Computed values

Q: What does PBEsol give for Sc<sub>2</sub>S<sub>2</sub>Te in Immm (+1.5% (100) biaxial strain)?
A: The theoretical smallest direct gap is 1.073 eV.

Q: What does PBEsol give for Au<sub>4</sub>SiP in R-3m?
A: The theoretical bandgap energy is 0.00 eV.

Q: What does r2SCAN+D3(BJ) give for HfVSe<sub>2</sub>Te<sub>2</sub> in P2/m (with the lattice vectors of HfZrSe<sub>2</sub>Te<sub>2</sub>)?
A: The net magnetization is 0.21 Bohr magnetons per atom.

Q: What does PBEsol give for ordered In<sub>0.5</sub>Al<sub>0.5</sub> in Pmmn?
A: The electronic DOS in a window of about ±0.2 eV centered on the Fermi energy is 0.416 states/eV per atom, the mean Fermi speed is 11.07 10⁵ m/s, the Drude ħω_p (rms average over x, y and z) is 10.57 eV and the directionally averaged resistivity–mean free path product is 6.494 10⁻¹⁶ Ω m².

Q: What does PBEsol give for ordered Cs<sub>0.5</sub>Rb<sub>1.5</sub>S in P-4m2?
A: The hole effective mass (harmonic mean over directions) is 2.087 m₀, the shear modulus (VRH average) is 7.25 GPa, the VRH Young's modulus is 19.05 GPa, the single-crystal elastic constant C11 is 26.48 GPa and the single-crystal elastic constant C12 is 14.34 GPa.

Task: estimate the rVV10 result for Ta<sub>3</sub>NbCo<sub>4</sub>Ge<sub>4</sub> in P-43m (uniaxial strain ∥ [110]: +1%).
Answer: theoretical smallest direct gap 1.399 eV

Task: estimate the MACE-MPA-0 (machine-learned potential) result for CsRb<sub>2</sub>Na<sub>3</sub>Bi<sub>2</sub> in R-3m.
Answer: single-crystal elastic constant C44 7.50 GPa, polycrystalline Poisson's ratio ν (Hill average) 0.310, longitudinal sound speed in the polycrystalline material 2.318 km s⁻¹, transverse elastic wave velocity in the polycrystal 1.215 km s⁻¹ and elastic Debye temperature θ<sub>D</sub> 112.6 K

Q: What does HSE06 give for TbAgTe<sub>2</sub> in P-42<sub>1</sub>m (at 1 GPa)?
A: The net magnetization is 0.00 Bohr magnetons per atom.

Q: What does HSE06+BSE give for SrMgO<sub>4</sub> in C2?
A: The binding energy of the lowest zero-momentum exciton is 2.915 eV and the excitation energy of the lowest-lying bright excitonic state is 4.550 eV.

Q: What does r2SCAN give for WMoN in P4/nmm?
A: The theoretical bandgap energy is 0.00 eV.

Q: What does BEEF-vdW give for TaZrCrRu in P4mm?
A: The electronic DOS in a window of about ±0.2 eV centered on the Fermi energy is 0.674 states/eV per atom, the mean Fermi speed is 4.029 10⁵ m/s, the electron spin polarization in an energy window around E<sub>F</sub> is -28.15 % and the maximum local spin moment is 0.753 Bohr magnetons.

Q: What does B3LYP give for SrSnSSe in Pmm2?
A: The theoretical smallest direct gap is 1.286 eV.

Task: estimate the PBEsol result for Rb<sub>2</sub>CdO<sub>2</sub> in I4/mmm.
Answer: hole effective mass (harmonic mean over directions) 1.942 m₀, shear modulus (VRH average) 12.20 GPa, VRH Young's modulus 31.98 GPa, single-crystal elastic constant C11 36.32 GPa and single-crystal elastic constant C12 16.21 GPa

Task: estimate the HSE06 result for Ta<sub>2</sub>W<sub>2</sub>Ir in I4/mmm.
Answer: theoretical bandgap energy 0.00 eV

Task: estimate the MS2 result for ordered Hg<sub>0.5</sub>Mg<sub>0.5</sub>Se in Pmc2<sub>1</sub> (+2.4% (001) biaxial strain).
Answer: cell volume per atom 28.3 A^3/atom

Q: What does PBEsol give for ScAg<sub>3</sub>As<sub>2</sub>O<sub>8</sub> in C2/m (uniaxial strain ∥ [010]: +2%)?
A: The E<sub>strained</sub> − E<sub>unstrained</sub> is 1.833 meV/atom and the σ<sub>uniaxial</sub> (tensile > 0) is 2.236 GPa.

Q: What does v2-sregTM give for Hf<sub>3</sub>Nb<sub>5</sub>Ru<sub>4</sub> in I4/mmm (uniaxial strain ∥ [001]: +1%)?
A: The electronic DOS in a window of about ±0.4 eV centered on the Fermi energy is 0.763 states/eV per atom.

Q: What does optB88-vdW give for A15 trichromium silicide?
A: The electronic DOS in a window of about ±0.2 eV centered on the Fermi energy is 0.710 states/eV per atom.

Task: estimate the r2SCAN+D3(BJ) result for MgCd<sub>2</sub>HgSe<sub>4</sub> in Amm2.
Answer: hole effective mass (harmonic mean over directions) 0.231 m₀

Q: What does HSE06 give for Ti<sub>2</sub>Nb<sub>3</sub> in R-3m (remark: doubtful: it includes the strain energy of another functional's geometry)?
A: The formation energy is 0.06 eV atom⁻¹.

Q: What does HSE06 give for VPd in Pmma (uniaxial strain ∥ [100]: +0.75%)?
A: The cell volume per atom is 13.8 A^3/atom.

Q: What does LDA give for V<sub>2</sub>GaC in R3m (remark: doubtful: it includes the strain energy of another functional's geometry)?
A: The formation energy is -0.57 eV atom⁻¹.

Q: What does r2SCAN give for PtSi<sub>4</sub>C<sub>4</sub>Sn in P3m1 (remark: without LO-TO splitting)?
A: The highest-frequency Γ mode without LO–TO splitting is 916 cm^-1.

Q: What does PET-OMAD-S (machine-learned potential) give for TaWN<sub>2</sub> in Pmc2<sub>1</sub>?
A: The formation energy is -0.59 eV atom⁻¹.

Q: What does vdW-DF2 give for HfCoGe<sub>2</sub> in P4/nmm (biaxially strained by +4.5% in the (110) plane, cell otherwise fixed)?
A: The theoretical bandgap energy is 0.00 eV.

Q: What does GFN1-xTB (tight binding) give for B<sub>4</sub>P<sub>3</sub>N in Imm2 (+3% (010) biaxial strain)?
A: The lowest optical phonon frequency at Γ (imaginary shown as negative) is -159.6 cm^-1.

Task: estimate the r2SCAN result for Ba2CuZnGe2 in P-6m2.
Answer: density 5.651 g cm⁻³, mean NN distance 2.823 Å, cell parameter a 4.337 Å, unit cell dimension c 9.902 Å and average Ge-site bond length (3 nearest neighbors) 2.504 Å

Q: What does r2SCAN give for Mg2CdHgZnS5 in Cm?
A: The static dielectric constant κ is 9.4.

Q: What does HSE06 give for CoBi<sub>2</sub>O<sub>6</sub> in P-31m (uniaxial strain ∥ [0001]: +1.6%)?
A: The maximum local spin moment is 2.761 Bohr magnetons.

Task: estimate the SCAN+rVV10 result for Ca<sub>3</sub>Al<sub>4</sub>Sn<sub>2</sub> in P-62m.
Answer: formation energy -0.46 eV atom⁻¹

Q: What does LDA give for Li<sub>2</sub>BaBiP in I4mm?
A: The electronic DOS in a window of about ±0.2 eV centered on the Fermi energy is 0.197 states/eV per atom.

Q: What does TPSS give for Ga2Se2Te in I41md (-4.5% biaxial strain in the (110) plane)?
A: The theoretical smallest direct gap is 1.625 eV.